formula & symmetry & case & functional & remark & surface formation energy [J/m2] \\
\hline
BaBi5 & Immm & (100) surface, 7.6 Å film & DFT-r2SCAN & doubtful: the cell's symmetry or starting geometry may have kept it from a lower structure & 0.37 \\